{"formula": "wurtzite GaN", "case": "pair made of B at the Ga position and Mn at the Ga position, charge 0, spin 2, about C1 symmetry, nucleus: Mn with 4 N at 1.98 to 2.00 Å, part of the defect and with the most spin", "xc": "PBEsol on HSE06 geometries", "remark": "not checked against measurements", "CQ(⁵⁵Mn) [MHz]": -16.4}